Bi2Ga2Sb2Te9 (C2/m), sheet, 2 monolayers
functional: HSE06
remark: doubtful: this k-mesh is coarse for a metal
electron affinity: 4.58 eV

Cd2HgS3 (Cmc21), (100) surface, slab thickness = 18.6 Å
functional: N12
electron affinity: 4.45 eV

α-quartz germanium oxide, (10-11) surface, slab thickness = 13.8 Å
functional: HSE06
electron affinity: 6.53 eV

BaBiCu (P-6m2), (11-20) surface, slab thickness = 9.3 Å
functional: r²SCAN
electron affinity: 2.67 eV